Task: estimate the r²SCAN with HSE06 band edges result for an Au-on-Al substitution in Al7 In1 N8 (space group Cm, monoclinic) (chemically ordered alloy, 4b site, 4 N neighbors, mean bond length 1.90 Å) (remark: spin-orbit coupling matters here, and is left out; less sure for a partly filled d or f shell; a lower state may be missing; the host's gap may be too narrow).
Answer: E(0/1+) - E_VBM 1.11 eV, E_CBM - E(0/1+) 3.42 eV, E(1-/0) - E_VBM 1.89 eV and E_CBM - E(1-/0) 2.64 eV

Task: estimate the transition-state theory on HSE06-D3(BJ)//r²SCAN+rVV10 result for MoCl5 adsorbed on a full inhibitor layer of butylphosphonic acid (bound by BuPO3H2 + H* → PC4H10O3* + H2; 5.1 per nm²), less one molecule per cell, on 2×1-reconstructed Si(100) with both atoms of each dimer terminated by one H apiece (A = 1.18 nm², P = 10 Pa) (remark: not checked against measurements; its electronic state is in doubt; with estimated vibrations).
Answer: log10 of the equilibrium fractional coverage by the intact molecule at 400 °C, ignoring reactions -8.6

Task: estimate the PBE0-D3(BJ)//ωB97X-D3(BJ) result for the gas-phase dissociative electron attachment e⁻ + Ta(OMe)5 → Ta(OMe)4⁻ + OCH3 (remark: not checked against measurements).
Answer: thermochemical threshold Eth(0 K) 3.69 eV

Q: What does PBE0-D3(BJ)//ωB97X-D3(BJ) give for the pre-reaction complex of the gas-phase oxidative addition RhCl(CO)2 + Si2H6 → Rh(SiH3)2Cl(CO)2 (total electron spin 0) (remark: not checked against measurements)?
A: The relative enthalpy at 298 K (vs. separated reactants) is -92.2 kJ/mol.

Q: What does HISS give for an undercoordinated In with one dangling bond, two bonds to P and one to O near the interface of Al2O3-capped, In-terminated InP(001) (0.5 Å into the InP from interface 1, the upper cation-terminated (001) face of InP against Al2O3, total charge +1, reaction: In-H + H on an anion → bare In + H2) (remark: one path at one site in one model; an end point may not be fully relaxed; not checked against measurements)?
A: The reaction energy is 0.36 eV.

Task: estimate the harmonic transition-state theory on RPBE//rev-vdW-DF2 result for the reaction Sc(cyclo[CCHCHCHCH])* → Sc* + cyclo[CCHCHCHCH]* on Al/Sc-terminated Al3Sc(111) precovered with 10.3 N per nm² (lateral cell area: 1.16 nm²) (remark: the surface itself rearranges; the barrier may be far too high, as the path may not begin at the reactant's lowest pose; the saddle has no imaginary mode on a rigid slab; the layer rearranges into a higher form than its reference, and a lower one may exist; may include a further rebuilding of the surface).
Answer: log10 of the reverse rate constant in s⁻¹ at 300 °C, per site at unit coverages 5.9

Q: What does HSE06+D3(BJ)//r²SCAN+rVV10 give for a 4-atom Cu cluster on the bare m-ZrO2(-111) surface (most stable structure located, not reacted with the substrate) (remark: the same calculation in r2SCAN+rVV10 missed its lab check)?
A: The average adatom–adatom binding energy per atom of the cluster, isolated-adatom reference (positive = attractive) is 1.03 eV, the binding energy per atom relative to free atoms (positive = bound) is 2.30 eV and the energy to split into supported clusters of 2 and 2 atoms is 0.89 eV.

Q: What does r²SCAN+rVV10 give for the reaction F* + aniline → NHPh* + HF on F-terminated TiN(111) (a full F monolayer on the sites of the next N layer) (slab cell with a surface area of 0.93 nm²)?
A: The ΔZPE‡ relative to the separated reactants is -0.02 eV.

Task: estimate the PBEsol (partly with r²SCAN force constants) + T-matrix and Boltzmann transport result for Nb on Zn's site in ZnInGaO4 (space group R3m) (ordered model, charge +3, no free-carrier scattering, averaged over directions) (remark: the same calculation in r2SCAN missed its lab check on dopants that give free carriers; the defect's scattering is probably a little low; the real, disordered material conducts heat much less well).
Answer: κL at 300 K with 1 × 10¹⁷ defects/cm³ 23.2 W m⁻¹ K⁻¹, lattice thermal conductivity (LTC) with 1 × 10^18 defects/cm^3 at T = 300 K 23.1 W m⁻¹ K⁻¹, phonon thermal conductivity at 300 K and a defect density of 1 × 10¹⁹ cm⁻³ 21.9 W m⁻¹ K⁻¹, phonon thermal conductivity at 300 K and a defect density of 1 × 10²⁰ cm⁻³ 17.0 W m⁻¹ K⁻¹ and κph (T = 300 K, n_def = 1 × 10²¹ cm⁻³) 9.07 W m⁻¹ K⁻¹

Task: estimate the r²SCAN+rVV10 result for one N2 molecule in hydrogenated amorphous silicon carbonitride (SiCN:H) with 21% H (modelled as Si46N32C26H28) (remark: not checked against measurements; the glass is a bond-switching model; for the intact gas, which may also react with the glass; in some cells counted from a lower form of the glass).
Answer: E(host + gas) − E(host) − E(free gas) at the most stable site (median of 5 cells) -0.25 eV and E_sol + ΔZPE (lowest-energy site, free-gas reference, negative if bound, median of 5 cells) -0.22 eV

Q: What does RPBE give for the Σ29 (520)[001] symmetric tilt grain boundary in fcc Cu (remark: not checked against measurements)?
A: The separation energy is 1.93 J m-2.

Q: What does rev-vdW-DF2 give for outward diffusion of O at the Si-terminated MnP-type RhSi(011) surface (axes b < a < c, 1.3 O atoms/nm², from its most stable site up to 2.15 Å deep to that on the surface) (remark: not checked against measurements)?
A: The overall activation energy (no ZPE) is 0.71 eV, the zero-point energy correction to the barrier is -0.03 eV and the frequency factor at 300 °C is 6.7e+12 s⁻¹.

Q: What does RPBE//rev-vdW-DF2 give for the surface reaction Ni(CO)4_ads → Ni(CO)3_ads + CO_ads at the Ni/Si-terminated (111) surface of NiSi (remark: this method puts whole depositions too far uphill)?
A: The reaction energy relative to isolated adsorbed species, without coadsorbate interactions is -1.04 eV.

Task: estimate the transition-state theory on ωB97M-V//r²SCAN+rVV10 result for the ligand transfer F* + SiCl(CH3)3 → Cl* + SiF(CH3)3, which hands Cl to a top Si atom (originally bonded to 3 O and 1 F) on (101) surface of α-cristobalite SiO2 with 4.9 F/nm² (A = 1.63 nm² per surface cell) (remark: r2SCAN+rVV10 missed its lab check on barriers).
Answer: log10 of the pseudo-first-order rate constant in s⁻¹ per free site, from the gas at 1 Torr and 150 °C -17.7, log10 of the pseudo-first-order rate constant in s⁻¹ per free site, from the gas at 1 Torr and 250 °C -14.3, log10 of the pseudo-first-order rate constant in s⁻¹ per free site, from the gas at 1 Torr and 350 °C -11.9, log10 of the unimolecular rate constant in s⁻¹ at 150 °C, adsorbed state to transition state -11.3, log10 of the unimolecular rate constant in s⁻¹ at 250 °C, adsorbed state to transition state -7.0 and log10 of the unimolecular rate constant in s⁻¹ at 350 °C, adsorbed state to transition state -4.0

Q: What does rev-vdW-DF2 give for an intralayer Cu interstitial in free-standing monolayer InSe (remark: depends on the cell's size; the same atoms are lower as another defect; its spin or shape changed in this method; not checked against measurements)?
A: The binding energy of the free neutral atom to the sheet (positive if bound) is 2.13 eV.

Q: What does harmonic transition-state theory on optB88-vdW//rev-vdW-DF2 give for the reaction MoCp(CO)2(NO)* → Mo(CO)2(NO)* + (Cp)* on Mo(110) precovered with 1.1 (Cp) per nm² (lateral cell area: 1.75 nm²) (remark: the same calculation in rev-vdW-DF2 missed its lab check on clean surfaces' barriers; it may split as it lands; DFT didn't follow the whole path; may be too fast, as any rise to the separated fragments isn't counted)?
A: The log10 of the forward rate constant in s⁻¹ at 200 °C is -13.6, the log10 of the forward rate constant in s⁻¹ at 300 °C is -8.8 and the log10 of the forward rate constant in s⁻¹ at 400 °C is -5.4.

Q: What does ωB97M-V/SMD//B3LYP-D4 with no outer waters and a literature proton hydration energy give for the reaction [Ce(C2H4NO2)(H2O)7]²⁺ ⇌ [Ce(C2H4NO2)(OH)(H2O)5]⁺ + H2O + H⁺ in aqueous solution (ligand, in any protonation state: glycinate) (remark: this method missed its lab check; the method's mean absolute error on like measurements is 4.1 log units)?
A: The pKa value at 25 °C is 7.2 and the standard-state reaction Gibbs free energy (25 °C) is 41.2 kJ/mol.

Task: estimate the RPBE result for C1 Si1 (space group F-43m, cubic) ([100] tensile deformation with full transverse and shear relaxation).
Answer: true tensile stress at 1% strain 3.22 GPa, true tensile stress at 2.5% strain 8.19 GPa, true tensile stress at 5% strain 16.8 GPa, true tensile stress at 7.5% strain 25.6 GPa, true tensile stress at 10% strain 34.4 GPa and true tensile stress at 12.5% strain 43.0 GPa

Task: estimate the DFT (r2SCAN) result for one N atom replacing one O atom in amorphous Ga-Zn oxide (Ga:Zn atomic ratio 1:5) (charge +1, as N bonded to an O, with O bonded to Zn at 1.95 Å, Zn at 1.97 Å, Zn at 2.05 Å, and N bonded to Zn at 1.89 Å, Zn at 1.95 Å, Zn at 2.03 Å) (remark: a learned potential made the glass).
Answer: O–N bond distance 1.544 Å, highest harmonic frequency from a partial Hessian of the defect atoms only 774 cm^-1, AIM charge q(O) of that atom -0.92 e and AIM charge q(N) of that atom -0.86 e

Task: estimate the PBEsol ΔSCF on r²SCAN+rVV10 geometries result for a C atom (in CH3O3S; bonded to 3 H and S) of the adsorbed product of the step OH* + MeSO3H → O3SMe* + H2O on hydroxyl-terminated α-Al2O3(0001) at a bridging OH coverage of 15.3 nm⁻² (adsorbed at a surface density of 0.73 × 10¹⁴ per cm²) (remark: its lab check passed, but had no case like this; the product may have lower forms).
Answer: carbon 1s ionisation energy referred to the adsorbate-free surface's vacuum level after calibration against a single measured line 289.76 eV

Task: estimate the DFT (r2SCAN) result for SnO2 (P42/mnm) doped on the Sn site at an atomic ratio Nb/(Nb+Sn) of 4.17% (1.1×10²¹ cm⁻³) (periodic dopants in the neutral charge state, lattice vectors of the r2SCAN-relaxed undoped host) (remark: not checked against measurements).
Answer: mean lattice strain Δa/a on cell relaxation 0.043 %, strain along the c axis if the cell were allowed to relax 0.169 %, lattice strain perpendicular to the c axis upon cell relaxation -0.020 %, linear lattice dilation per unit dopant density 0.37 Å^3 and calculated ΔEg from dopant-induced strain only -0.020 eV

Task: estimate the DFT (r2SCAN) result for Mn migration by the interstitial mechanism in TiSi2 (space group Fddd) (axes a < b < c).
Answer: Q_Bader(Mn), lowest-energy state -1.29 e, magnetic moment of the manganese atom in the minimum-energy configuration 0.0 μB, relaxation volume Ω_rel of the lowest-energy state 18.2 Å^3, d_min(Mn-Si) in the lowest-energy configuration 2.08 Å and d_min(Mn-Ti) in the lowest-energy configuration 2.41 Å

Q: What does hybrid DFT (HSE06) give for one Cl atom replacing one O atom in amorphous In-Zn oxide (In:Zn atomic ratio 1:1) (O site, originally CN = 3 with r(O–In) = 2.08, 2.12, 2.15 Å, EC − EF = 0, w.r.t. ½Cl2 and ½O2) (remark: a learned potential made the glass; not checked against measurements; one site in one model; may include the glass's own relaxation)?
A: The energy required to form the defect in charge state -1 is 2.43 eV.

Task: estimate the HSE06+rVV10 on r²SCAN+rVV10 geometries result for Rh single atom on pristine GaSe monolayer, free-standing (relaxed adsorbed position, 64 atoms per periodic cell of the sheet).
Answer: E_HOMO − E_vac (atom side) -5.97 eV and E_LUMO vs. vacuum level on the side with the atom -3.98 eV

Task: estimate the DFT (r2SCAN) result for the fcc Rh(111) / melt-quenched TaN (≈ 15 Å) / fcc Rh(111) trilayer (selected as lowest-energy of 3 small samples, stacking from the bottom, close-packed rows parallel, aligned leads) (remark: this method missed its lab check; a learned potential made the glass; it has moments that may be an artifact).
Answer: lowest unrelaxed work of separation among the cuts 3.50 J m-2, relaxed work of separation at the weakest unrelaxed cut 3.30 J m-2, W_sep (rigid), lower Rh to TaN 5.80 J m-2 and unrelaxed Wad, TaN/upper Rh 6.11 J m-2

Q: What does DFT (r2SCAN) give for hydrogen interstitial defect in amorphous In-Ga-Zn oxide of metal composition In:Ga:Zn = 10:1:1 (charge state -1, H forms a hydroxyl on an O with two In neighbours (2.30, 2.31 Å), nearest other O 2.35 Å from H) (remark: a learned potential made the glass; this method's wavenumbers just missed their lab check)?
A: The harmonic O-H stretching frequency is 3600 cm^-1, the O–H bond distance is 0.975 Å and the Bader atomic charge of H is 0.57 e.

Task: estimate the B2GP-PLYP-D3(BJ)//ωB97X-D3(BJ) result for gaseous YCp (name: (cyclopentadienyl)yttrium) (remark: not checked against measurements).
Answer: anion vertical detachment energy 0.27 eV

Task: estimate the PBEsol + dilute-defect thermodynamics result for substitutional Si (Si_Y) in the off-centre configuration in Si1 Y1 (space group Cmcm, orthorhombic) (remark: not checked against measurements).
Answer: effective E_f of the defect in stoichiometric material at low T 2.61 eV

Q: What does rev-vdW-DF2//r²SCAN+rVV10 give for the reaction [C2H5O]* + Ru(EtCp)2 → EtCp* + [C2H5O]Ru(EtCp) (Ru(EtCp)2 = bis(ethylcyclopentadienyl)ruthenium) at a full inhibitor layer of ethanol (bound by EtOH + OH* → C2H5O* + H2O; 5.9 per nm²), less one molecule per cell, on a-HfO2 (6.7 OH/nm²) (slab cell with a surface area of 1.19 nm²) (remark: not checked against measurements; from a constrained structure, not a true saddle; one patch of a glass that a learned potential made)?
A: The ΔE‡ relative to the separated reactants is 4.75 eV and the activation barrier from the adsorbed state is 5.54 eV.

Q: What does DD-PBE0 on r²SCAN geometries give for an extra Ru atom in amorphous Zn2SiO4 (mean over cells' lowest sites) (remark: not checked against measurements; a learned potential made the glass)?
A: The E(3+/4+) - E_VBM is 1.83 eV, the E(2+/3+) - E_VBM is 3.02 eV, the E(1+/2+) - E_VBM is 3.31 eV and the E(0/1+) - E_VBM is 4.08 eV.

Task: estimate the r²SCAN+rVV10 result for monoclinic Hf0.5Zr0.5O2, space group P21/c, with Si substituted on 6.25% of the cation sublattice (on a (111) polar-phase template at -2% epitaxial strain, in its own energetically favored orientation, one Hf15Zr15Si2O64 quasirandom configuration) (remark: not checked against measurements; the monoclinic phase is strongly distorted).
Answer: tr(ε^S)/3 (static, relative) 22.1, static out-of-plane κ at fixed strain, long axis ≈55° and twofold axis ≈55° from the film normal, normal within its acute angle 20.1, ⟨ε∞⟩ 4.65, minimum principal value of the static relative permittivity tensor at fixed strain 15.9, second-largest principal static permittivity at constant strain 21.7 and maximum principal static dielectric constant, strain-clamped 28.8

Task: estimate the HSE06 on r²SCAN geometries result for a Zn atom (bonded to 4 O; 3.44 Å from the defect) at an O vacancy (charge 0; the missing O was bonded to 2 In and 2 Zn; nearest metals In at 2.0 Å, Zn at 2.0 Å, Zn at 2.1 Å, In at 2.4 Å and Zn at 3.4 Å) in amorphous indium-zinc oxide (1:2 In:Zn) (remark: such values missed their lab check; a learned potential made the glass; it may ionize in a larger cell).
Answer: nuclear quadrupole coupling constant C_Q of ⁶⁷Zn 17.3 MHz